First-principles data

Compound  Symmetry  Case  Theory  Remark  Result
Ga3AlN2As2(010) surface  Cm  thickness t = 3.5 Å  r2SCAN+SOC  -  electron affinity 3.0 eV
CaPdAlSi2  I-4m2  (100) surface, 6.1 Å film  N12  doubtful  density of states within about 0.2 eV of the Fermi energy 0.504 states/eV per atom
Pd13Te3  Fd-3m  Ni_Pd (next to 1 Te), 1 out of 26  PET-OMat-S (machine-learned potential)  -  substitution energy E_sub 0.5 eV
delta′-Ti2N  I41/amd  Bi_Ti, 1 out of 20  r2SCAN+SOC  doubtful: it includes the strain energy of another functional's geometry  substitution energy E_sub 5.5 eV